With PET-MAD-S 1.6 (machine-learned potential), we obtain for a nanosheet of Ga2SeS an average in-plane Young's modulus of the sheet of 78.37 N/m.